Calculated properties

| compound | case | method | nearest-neighbour distance from the molecule's H to surface Ru [Å] | Bader charge of the adsorbate [e] |
|---|---|---|---|---|
| H/Ru(0001) (θ = 1 ML, fcc hollows) | bis(cyclopentadienyl)ruthenium adsorbed, supercell area of 1.01 nm² | r2SCAN+rVV10 | 3.01 | 0.06 |